We ran vdW-DF-cx on a neutral phosphorus monovacancy (V(P)) (6-fold site) in Cs3RbAu2P2 (Pm) (32-site supercell, all Δμ = 0 relative to the elemental phases) (remark: doubtful: it includes the strain energy of another functional's geometry) and found that its E_form is 3.1 eV.
We ran hybrid DFT (HSE06) on Ti5MoZn4 (110) (P4/mmm) (thickness t = 4.5 Å) and found that its work function Φ is 4.3 eV.
We ran DFT (r2SCAN) on Se (110) (Cmcm) (thickness t = 8.7 Å) (remark: doubtful) and found that its work function Φ is 4.9 eV. In the lab, Se (grey, P3121) shows a work function of 5.9 eV.
When ZnCd2In3P3Se3 (Cm) is calculated with hybrid DFT (HSE06), the theoretical band gap E_g is 1.5 eV.
We ran r²SCAN+rVV10 on Ti2NbNi3Cu3Al3 (Imm2) and found that its formation energy from the elements is -0.5 eV atom⁻¹.
We ran hybrid DFT (HSE06) on a (100)-oriented film of CaIr2GaSi (thickness: approx. 8 Å, indexing: ordered cell, substitution: La for outermost Ca) and found that its work function Φ is 3.9 eV.
When BeZnTe2 (010) (Pmc21) (thickness t = 21.4 Å) is calculated with DFT (PBEsol), the electron affinity χ is 3.3 eV.
When a zinc-for-iron substitution (Zn(Fe)) in La2FeAlO6 (I4/m) (1 out of 4) is calculated with r²SCAN+rVV10 (remark: not the ground state), the net spin magnetic moment per cell is 14 μB and the largest local magnetic moment (spin contribution) is 4.000 μB.
When a mercury-for-aluminum substitution (Hg(Al)) in Ga3AlPAs3 (Pc) (1 out of 4) is calculated with DFT (r2SCAN), the a is 6.930 Å, the lattice constant b is 6.919 Å, the c-axis lattice parameter is 6.898 Å, the avg. dopant–NN distance (4 neighbors) is 2.626 Å and the volumetric strain based on volume per atom is 0.896 %.
When a neutral magnesium antisite on the gold site (Mg(Au)) in CaMg2Au2 (P4/mmm) (30-atom simulation cell) is calculated with optPBE-vdW, the N(E) within ~0.4 eV of E_F is 0.476 states/eV per atom.
We ran hybrid DFT (HSE06) on Fe substituting for Cu in Ti5CuSb2 (C2/c) (1 in 4) and found that its N(E) within ~0.4 eV of E_F is 0.691 states/eV per atom.
We ran WC on RbCaCl3 (100) (P4/mbm) (thickness t = 3.7 Å) and found that its theoretical lowest direct band-gap energy E_dir is 4.708 eV.
We ran WC on Pb substituting for Li in LiMnBO3 (P-6) (1 in 6) (remark: not the ground state) and found that its net spin magnetic moment per cell is 29 μB and its largest local magnetic moment (spin contribution) is 4.489 μB.
We ran hybrid DFT (HSE06) on Y2ScAlO6 (11-20) (R-3) (thickness t = 5.5 Å) and found that its ionization potential (IP) is 7.0 eV.
We ran r²SCAN+rVV10 on NbNiCuAl (F-43m) and found that its N(E) within ~0.2 eV of E_F is 0.528 states/eV per atom and its average Fermi velocity is 3.975 10⁵ m/s.
When AlInN2 (P3m1) is calculated with DFT (PBEsol), the a is 3.307 Å, the c-axis lattice parameter is 5.449 Å, the ρ is 5.464 g/cm³, the mean NN distance is 1.953 Å and the mean separation ⟨d⟩ between aluminum and its 4 closest neighbors is 1.955 Å.